Simulation summary

| Compound | Symmetry | System | Theory | Remark | Surface energy [J/m²] |
|---|---|---|---|---|---|
| Mn4Rh3Pt | P4/mmm | (100) surface | r²SCAN | - | 2.02 |
| Mn2Fe5 (11-1) surface | No. 2 | - | r²SCAN | - | 2.23 |
| CaZn3Fe8O16 (110) surface | No. 122 | - | r2SCAN+U | - | 1.34 |
| Cs12P4O3Se5S8 (11-1) surface | No. 1 | - | r²SCAN | perhaps lowered by a distortion | 0.17 |
| MgCoNi (301) surface | No. 74 | - | r²SCAN | - | 1.91 |
| Nb4Mo2AlBi (010) surface | No. 47 | - | r²SCAN | - | 2.01 |
| Ti7WCo16Si8 | Fm-3m | (111) surface | r²SCAN | - | 2.70 |
| VMo (211) surface | No. 221 | - | GGA-PBEsol | - | 3.25 |
| Rb3OI (211) surface | No. 221 | - | r²SCAN | - | 0.25 |
| Ba3Fe2ZrTi2Ge2N6 | P4/nmm | (001) surface | GGA-PBEsol | - | 0.43 |
| Na4Li7Cu3SnTe9 (510) surface | No. 20 | - | r²SCAN | - | 0.27 |
| HgBeTe2 (001) surface | No. 84 | - | r2SCAN+rVV10 | - | 0.34 |
| (NH4)2KSiF7 (110) surface | No. 19 | - | r²SCAN | perhaps lowered by a distortion | 0.31 |
| YCuAu2 (211) surface | No. 59 | - | r2SCAN+rVV10 | - | 1.28 |
| sodium beryllate (213) surface | No. 122 | - | r²SCAN | may be polar | 0.35 |
| diboron trisulfide (310) surface | No. 199 | - | r²SCAN | may be polar | 0.18 |
| samarium tantalum oxynitride perovskite (010) surface | - | - | r2SCAN+rVV10 | perhaps lowered by a distortion | 1.81 |
| LiBe4In4Al5Si6N20 (110) surface | No. 7 | - | r²SCAN | may be polar | 2.07 |
| Y2ZrBi2Se (20-23) surface | No. 194 | - | r²SCAN | perhaps lowered by a distortion | 0.90 |
| TaNb4Ni4P4 (110) surface | No. 87 | spin-paired calculation | r²SCAN | - | 2.09 |
| Cr5B3 | I4/mcm | (103) surface, no spin | r²SCAN | - | 3.77 |
| TiMnCo4Ge2 (100) surface | No. 38 | - | r²SCAN | - | 1.95 |
| Mg2Pt2H | Cmce | (010) surface | GGA-PBEsol | - | 1.02 |
| Lu2Fe3Co4B3 | P6/mmm | (10-13) surface | r²SCAN | - | 2.52 |
| Mn ferrite (01-12) surface | No. 148 | - | r2SCAN+U | - | 1.15 |
| MgNiPd2 (111) surface | No. 123 | - | r²SCAN | - | 1.41 |
| Hf2Ni9Sn (10-11) surface | No. 164 | spin-paired calculation | GGA-PBEsol | - | 2.34 |
| Ti2Cu3Al | P63/mmc | (11-23) surface | r²SCAN | - | 2.05 |
| Bi2Sb2Te3 (0001) surface | No. 166 | - | r2SCAN+rVV10 | - | 0.20 |
| CsRb2AuPb3Sn (201) surface | No. 31 | - | r2SCAN+rVV10 | may be polar | 0.34 |
| Ti3Ni8Zn5 (211) surface | No. 221 | spin-paired calculation | GGA-PBEsol | - | 2.16 |
| BiPaHfO6 | C2/m | (13-1) surface | r²SCAN | - | 0.79 |